Compound, Symmetry, System, Functional, ¹³C hyperfine tensor eigenvalue with the smallest absolute value [MHz], Intermediate-magnitude principal value of the ¹³C hyperfine tensor [MHz], Largest-magnitude principal value of the ¹³C hyperfine tensor [MHz], Core-polarization correction to the ¹³C Fermi-contact hyperfine coupling [MHz]
4H-SiC, P63mc, "Ga-Si pair (GaSi–SiC), 4H polytype, charge 0, spin 1/2, on the hexagonal site of Si and the quasi-cubic site of C, about Cs symmetry, nucleus: C with 4 Si at 1.86 to 1.89 Å, 6.19 Å from the atom with the most spin, mean of 2 alike", hybrid DFT (HSE06), 3.26, 3.32, 12.8, -3.51